DFT results

PBEsol ΔSCF on r2SCAN+rVV10 geometries run on bare Ru(0001) slab, surface Ru atom (bonded to 9 Ru, and to B and Cl of the adsorbate; 0.1 Å above the adsorbate-free surface's top heavy atom; one of 3 alike) beside the adsorbed product of the step BCl3 → BCl2* + Cl*, coverage 0.99 per nm² (remark: its lab check passed, but had no case like this; the product may have lower forms) finished: binding energy of the Ru 3d5/2 photoemission line (zero at the Fermi level, calibrated using one measured line) = 279.79 eV, ΔBE(Ru 3d5/2) vs. the substrate peak = -0.20 eV